Simulation summary

| Crystal | System | Method | Remark | Result |
|---|---|---|---|---|
| an isolated pair of neutral Cl and Os atoms | lowest electronic state found, the interaction energy over the bare nuclei's repulsion | scalar-relativistic r2SCAN | not checked against measurements; lacks spin-orbit coupling, which matters here | Coulomb screening factor for atoms 1 Å apart 0.00697; Coulomb screening factor for atoms 1.1 Å apart 0.00476; Coulomb screening factor for atoms 1.2 Å apart 0.00319; Coulomb screening factor for atoms 1.3 Å apart 0.00210; Coulomb screening factor for atoms 1.4 Å apart 0.00132; Coulomb screening factor for atoms 1.5 Å apart 0.000748 |
| single gas-phase pair of neutral Kr and Re atoms | lowest electronic state found, the interaction energy over the bare nuclei's repulsion | scalar-relativistic r2SCAN | not checked against measurements | Coulomb screening factor for atoms 0.35 Å apart 0.0827; Coulomb screening factor for atoms 0.4 Å apart 0.0648; Coulomb screening factor for atoms 0.45 Å apart 0.0515; Coulomb screening factor for atoms 0.5 Å apart 0.0409; Coulomb screening factor for atoms 0.6 Å apart 0.0257; Coulomb screening factor for atoms 0.7 Å apart 0.0170 |
| single gas-phase pair of neutral Rb and Pb atoms | lowest electronic state found, the interaction energy over the bare nuclei's repulsion | scalar-relativistic r2SCAN | not checked against measurements; lacks spin-orbit coupling, which matters here | Coulomb screening factor for atoms 1.8 Å apart 0.000600; Coulomb screening factor for atoms 2 Å apart 0.000333; Coulomb screening factor for atoms 2.2 Å apart 0.000178; Coulomb screening factor for atoms 2.4 Å apart 7.45e-05; Coulomb screening factor for atoms 2.6 Å apart -1.44e-06; Coulomb screening factor for atoms 2.8 Å apart -5.15e-05 |
| single gas-phase pair of neutral Ni and Zr atoms | lowest electronic state found, the interaction energy over the bare nuclei's repulsion | scalar-relativistic r2SCAN | not checked against measurements; r2SCAN's free Zr atom has a configuration that isn't the lowest in CCSD(T) | Coulomb screening factor for atoms 1.5 Å apart 0.000485; Coulomb screening factor for atoms 1.6 Å apart 0.000166; Coulomb screening factor for atoms 1.8 Å apart -0.000188; Coulomb screening factor for atoms 2 Å apart -0.000339 |
| single gas-phase pair of neutral C and F atoms | lowest electronic state found, the interaction energy over the bare nuclei's repulsion | scalar-relativistic r2SCAN | not checked against measurements | Coulomb screening factor for atoms 0.25 Å apart 0.270; Coulomb screening factor for atoms 0.3 Å apart 0.225; Coulomb screening factor for atoms 0.35 Å apart 0.189; Coulomb screening factor for atoms 0.4 Å apart 0.155; Coulomb screening factor for atoms 0.45 Å apart 0.124; Coulomb screening factor for atoms 0.5 Å apart 0.0970 |
| an isolated pair of neutral As and Hg atoms | lowest electronic state found, the interaction energy over the bare nuclei's repulsion | scalar-relativistic r2SCAN | not checked against measurements | Coulomb screening factor for atoms 1.4 Å apart 0.00132; Coulomb screening factor for atoms 1.5 Å apart 0.000908; Coulomb screening factor for atoms 1.6 Å apart 0.000619; Coulomb screening factor for atoms 1.8 Å apart 0.000276; Coulomb screening factor for atoms 2 Å apart 0.000115; Coulomb screening factor for atoms 2.2 Å apart 4.83e-05 |
| single gas-phase pair of neutral O and Ru atoms | lowest electronic state found, the interaction energy over the bare nuclei's repulsion | scalar-relativistic r2SCAN | not checked against measurements | Coulomb screening factor for atoms 1 Å apart 0.00647; Coulomb screening factor for atoms 1.1 Å apart 0.00355; Coulomb screening factor for atoms 1.2 Å apart 0.00160; Coulomb screening factor for atoms 1.3 Å apart 0.000313; Coulomb screening factor for atoms 1.4 Å apart -0.000580; Coulomb screening factor for atoms 1.5 Å apart -0.00121 |
| single gas-phase pair of neutral Na and Cl atoms | lowest electronic state found, the interaction energy over the bare nuclei's repulsion | scalar-relativistic r2SCAN | not checked against measurements | Coulomb screening factor for atoms 0.4 Å apart 0.135; Coulomb screening factor for atoms 0.45 Å apart 0.116; Coulomb screening factor for atoms 0.5 Å apart 0.0971; Coulomb screening factor for atoms 0.6 Å apart 0.0651; Coulomb screening factor for atoms 0.7 Å apart 0.0444; Coulomb screening factor for atoms 0.8 Å apart 0.0313 |
| single gas-phase pair of neutral K and Zn atoms | lowest electronic state found, the interaction energy over the bare nuclei's repulsion | scalar-relativistic r2SCAN | not checked against measurements | Coulomb screening factor for atoms 1.1 Å apart 0.00764; Coulomb screening factor for atoms 1.2 Å apart 0.00562; Coulomb screening factor for atoms 1.3 Å apart 0.00416; Coulomb screening factor for atoms 1.4 Å apart 0.00312; Coulomb screening factor for atoms 1.5 Å apart 0.00238; Coulomb screening factor for atoms 1.6 Å apart 0.00186 |
| an isolated pair of neutral He and Mo atoms | lowest electronic state found, the interaction energy over the bare nuclei's repulsion | scalar-relativistic r2SCAN | not checked against measurements | Coulomb screening factor for atoms 0.07 Å apart 0.576; Coulomb screening factor for atoms 0.1 Å apart 0.481; Coulomb screening factor for atoms 0.125 Å apart 0.416; Coulomb screening factor for atoms 0.15 Å apart 0.362; Coulomb screening factor for atoms 0.2 Å apart 0.281; Coulomb screening factor for atoms 0.25 Å apart 0.228 |
| single gas-phase pair of neutral Br and Sn atoms | lowest electronic state found, the interaction energy over the bare nuclei's repulsion | scalar-relativistic r2SCAN | not checked against measurements | Coulomb screening factor for atoms 0.3 Å apart 0.124; Coulomb screening factor for atoms 0.35 Å apart 0.0983; Coulomb screening factor for atoms 0.4 Å apart 0.0793; Coulomb screening factor for atoms 0.45 Å apart 0.0628; Coulomb screening factor for atoms 0.5 Å apart 0.0505; Coulomb screening factor for atoms 0.6 Å apart 0.0344 |
| single gas-phase pair of neutral Ar and In atoms | lowest electronic state found, the interaction energy over the bare nuclei's repulsion | scalar-relativistic r2SCAN | not checked against measurements | Coulomb screening factor for atoms 2 Å apart 0.000589; Coulomb screening factor for atoms 2.2 Å apart 0.000322; Coulomb screening factor for atoms 2.4 Å apart 0.000174; Coulomb screening factor for atoms 2.6 Å apart 9.01e-05; Coulomb screening factor for atoms 2.8 Å apart 4.34e-05; Coulomb screening factor for atoms 3 Å apart 1.79e-05 |
| single gas-phase pair of neutral Si and Sc atoms | lowest electronic state found, the interaction energy over the bare nuclei's repulsion | scalar-relativistic r2SCAN | not checked against measurements | Coulomb screening factor for atoms 1 Å apart 0.0177; Coulomb screening factor for atoms 1.1 Å apart 0.0122; Coulomb screening factor for atoms 1.2 Å apart 0.00836; Coulomb screening factor for atoms 1.3 Å apart 0.00569; Coulomb screening factor for atoms 1.4 Å apart 0.00383; Coulomb screening factor for atoms 1.5 Å apart 0.00251 |
| single gas-phase pair of neutral Kr and Tc atoms | lowest electronic state found, the interaction energy over the bare nuclei's repulsion | scalar-relativistic r2SCAN | not checked against measurements; r2SCAN's free Tc atom has a configuration that isn't the lowest in CCSD(T) | Coulomb screening factor for atoms 1.6 Å apart 0.00116; Coulomb screening factor for atoms 1.8 Å apart 0.000600; Coulomb screening factor for atoms 2 Å apart 0.000331; Coulomb screening factor for atoms 2.2 Å apart 0.000179; Coulomb screening factor for atoms 2.4 Å apart 9.16e-05; Coulomb screening factor for atoms 2.6 Å apart 4.66e-05 |
| single gas-phase pair of neutral S and Br atoms | lowest electronic state found, the interaction energy over the bare nuclei's repulsion | scalar-relativistic r2SCAN | not checked against measurements | Coulomb screening factor for atoms 0.2 Å apart 0.259; Coulomb screening factor for atoms 0.25 Å apart 0.199; Coulomb screening factor for atoms 0.3 Å apart 0.155; Coulomb screening factor for atoms 0.35 Å apart 0.124; Coulomb screening factor for atoms 0.4 Å apart 0.101; Coulomb screening factor for atoms 0.45 Å apart 0.0844 |
| single gas-phase pair of neutral Cu and Ba atoms | lowest electronic state found, the interaction energy over the bare nuclei's repulsion | scalar-relativistic r2SCAN | not checked against measurements | Coulomb screening factor for atoms 0.3 Å apart 0.124; Coulomb screening factor for atoms 0.35 Å apart 0.0971; Coulomb screening factor for atoms 0.4 Å apart 0.0778; Coulomb screening factor for atoms 0.45 Å apart 0.0615; Coulomb screening factor for atoms 0.5 Å apart 0.0488; Coulomb screening factor for atoms 0.6 Å apart 0.0323 |
| single gas-phase pair of neutral As and Tl atoms | lowest electronic state found, the interaction energy over the bare nuclei's repulsion | scalar-relativistic r2SCAN | not checked against measurements | Coulomb screening factor for atoms 0.8 Å apart 0.0122; Coulomb screening factor for atoms 0.9 Å apart 0.00845; Coulomb screening factor for atoms 1 Å apart 0.00579 |
| single gas-phase pair of neutral Al and As atoms | lowest electronic state found, the interaction energy over the bare nuclei's repulsion | scalar-relativistic r2SCAN | not checked against measurements | Coulomb screening factor for atoms 1.1 Å apart 0.00808; Coulomb screening factor for atoms 1.2 Å apart 0.00590; Coulomb screening factor for atoms 1.3 Å apart 0.00423; Coulomb screening factor for atoms 1.4 Å apart 0.00292; Coulomb screening factor for atoms 1.5 Å apart 0.00189; Coulomb screening factor for atoms 1.6 Å apart 0.00110 |
| single gas-phase pair of neutral Ti and Tc atoms | lowest electronic state found, the interaction energy over the bare nuclei's repulsion | scalar-relativistic r2SCAN | not checked against measurements; r2SCAN's free Ti atom has a configuration that isn't the lowest in CCSD(T); r2SCAN's free Tc atom has a configuration that isn't the lowest in CCSD(T) | Coulomb screening factor for atoms 1.5 Å apart 5.38e-05; Coulomb screening factor for atoms 1.6 Å apart -0.000252; Coulomb screening factor for atoms 1.8 Å apart -0.000485 |
| single gas-phase pair of neutral O and Nb atoms | lowest electronic state found, the interaction energy over the bare nuclei's repulsion | scalar-relativistic r2SCAN | not checked against measurements | Coulomb screening factor for atoms 0.15 Å apart 0.342; Coulomb screening factor for atoms 0.2 Å apart 0.268; Coulomb screening factor for atoms 0.25 Å apart 0.212; Coulomb screening factor for atoms 0.3 Å apart 0.167; Coulomb screening factor for atoms 0.35 Å apart 0.132; Coulomb screening factor for atoms 0.4 Å apart 0.106 |
| single gas-phase pair of neutral Cr and Ru atoms | lowest electronic state found, the interaction energy over the bare nuclei's repulsion | scalar-relativistic r2SCAN | not checked against measurements | Coulomb screening factor for atoms 1.2 Å apart 0.00256; Coulomb screening factor for atoms 1.3 Å apart 0.00146; Coulomb screening factor for atoms 1.4 Å apart 0.000742; Coulomb screening factor for atoms 1.5 Å apart 0.000292; Coulomb screening factor for atoms 1.6 Å apart 3e-05; Coulomb screening factor for atoms 1.8 Å apart -0.000165 |
| single gas-phase pair of neutral Li and Mn atoms | lowest electronic state found, the interaction energy over the bare nuclei's repulsion | scalar-relativistic r2SCAN | not checked against measurements | Coulomb screening factor for atoms 0.7 Å apart 0.0425; Coulomb screening factor for atoms 0.8 Å apart 0.0295; Coulomb screening factor for atoms 0.9 Å apart 0.0204; Coulomb screening factor for atoms 1 Å apart 0.0146; Coulomb screening factor for atoms 1.1 Å apart 0.0108; Coulomb screening factor for atoms 1.2 Å apart 0.00859 |
| single gas-phase pair of neutral Ru and Ir atoms | lowest electronic state found, the interaction energy over the bare nuclei's repulsion | scalar-relativistic r2SCAN | not checked against measurements | Coulomb screening factor for atoms 0.4 Å apart 0.0629; Coulomb screening factor for atoms 0.45 Å apart 0.0491; Coulomb screening factor for atoms 0.5 Å apart 0.0386; Coulomb screening factor for atoms 0.6 Å apart 0.0251; Coulomb screening factor for atoms 0.7 Å apart 0.0168; Coulomb screening factor for atoms 0.8 Å apart 0.0112 |
| an isolated pair of neutral He and Zr atoms | lowest electronic state found, the interaction energy over the bare nuclei's repulsion | scalar-relativistic r2SCAN | not checked against measurements | Coulomb screening factor for atoms 0.07 Å apart 0.580; Coulomb screening factor for atoms 0.1 Å apart 0.484; Coulomb screening factor for atoms 0.125 Å apart 0.420; Coulomb screening factor for atoms 0.15 Å apart 0.365; Coulomb screening factor for atoms 0.2 Å apart 0.282; Coulomb screening factor for atoms 0.25 Å apart 0.227 |
| single gas-phase pair of neutral Ni and Ag atoms | lowest electronic state found, the interaction energy over the bare nuclei's repulsion | scalar-relativistic r2SCAN | not checked against measurements | Coulomb screening factor for atoms 0.3 Å apart 0.132; Coulomb screening factor for atoms 0.35 Å apart 0.103; Coulomb screening factor for atoms 0.4 Å apart 0.0819; Coulomb screening factor for atoms 0.45 Å apart 0.0663; Coulomb screening factor for atoms 0.5 Å apart 0.0537; Coulomb screening factor for atoms 0.6 Å apart 0.0336 |
| single gas-phase pair of neutral He and I atoms | lowest electronic state found, the interaction energy over the bare nuclei's repulsion | scalar-relativistic r2SCAN | not checked against measurements | Coulomb screening factor for atoms 2.4 Å apart 0.000380; Coulomb screening factor for atoms 2.6 Å apart 0.000202; Coulomb screening factor for atoms 2.8 Å apart 0.000104; Coulomb screening factor for atoms 3 Å apart 5.18e-05 |
| an isolated pair of neutral P and Ni atoms | lowest electronic state found, the interaction energy over the bare nuclei's repulsion | scalar-relativistic r2SCAN | not checked against measurements | Coulomb screening factor for atoms 0.5 Å apart 0.0671; Coulomb screening factor for atoms 0.6 Å apart 0.0465; Coulomb screening factor for atoms 0.7 Å apart 0.0313; Coulomb screening factor for atoms 0.8 Å apart 0.0201; Coulomb screening factor for atoms 0.9 Å apart 0.0130; Coulomb screening factor for atoms 1 Å apart 0.00853 |
| single gas-phase pair of neutral Mn and Re atoms | lowest electronic state found, the interaction energy over the bare nuclei's repulsion | scalar-relativistic r2SCAN | not checked against measurements; lacks spin-orbit coupling, which matters here | Coulomb screening factor for atoms 1 Å apart 0.00468; Coulomb screening factor for atoms 1.1 Å apart 0.00300; Coulomb screening factor for atoms 1.2 Å apart 0.00187; Coulomb screening factor for atoms 1.3 Å apart 0.00111; Coulomb screening factor for atoms 1.4 Å apart 0.000629; Coulomb screening factor for atoms 1.5 Å apart 0.000330 |
| single gas-phase pair of neutral N and Cr atoms | lowest electronic state found, the interaction energy over the bare nuclei's repulsion | scalar-relativistic r2SCAN | not checked against measurements | Coulomb screening factor for atoms 0.1 Å apart 0.498; Coulomb screening factor for atoms 0.125 Å apart 0.434; Coulomb screening factor for atoms 0.15 Å apart 0.381; Coulomb screening factor for atoms 0.2 Å apart 0.293; Coulomb screening factor for atoms 0.25 Å apart 0.226; Coulomb screening factor for atoms 0.3 Å apart 0.179 |
| an isolated pair of neutral Cu and Br atoms | lowest electronic state found, the interaction energy over the bare nuclei's repulsion | scalar-relativistic r2SCAN | not checked against measurements | Coulomb screening factor for atoms 2 Å apart -0.000456 |
| single gas-phase pair of neutral Mn and Xe atoms | lowest electronic state found, the interaction energy over the bare nuclei's repulsion | scalar-relativistic r2SCAN | not checked against measurements | Coulomb screening factor for atoms 2.2 Å apart 0.000253; Coulomb screening factor for atoms 2.4 Å apart 0.000159; Coulomb screening factor for atoms 2.6 Å apart 0.000105; Coulomb screening factor for atoms 2.8 Å apart 7.2e-05; Coulomb screening factor for atoms 3 Å apart 4.95e-05; Coulomb screening factor for atoms 3.25 Å apart 3.05e-05 |
| an isolated pair of neutral Rb and Cs atoms | lowest electronic state found, the interaction energy over the bare nuclei's repulsion | scalar-relativistic r2SCAN | not checked against measurements | Coulomb screening factor for atoms 3.75 Å apart -1.4e-05 |